Y27CN26 (space group Fm-3m) / r²SCANh / average volume per atom: 14.7 Å3/atom